DFT results

Compound, Space group, Functional, Remark, Result
ZnSb2, I4122, DFT (PBEsol), without LO-TO splitting, highest zone-center phonon 166 cm-1
GaB3As2PSb, Cm, DFT-LDA, -, shear modulus (Hill average) 87.50 GPa; Young's modulus (Hill average) 209.1 GPa; Poisson's ratio (Hill average) 0.195; Vickers hardness (empirical estimate) 13.21 GPa; longitudinal speed of sound in a polycrystal 6.596 km/s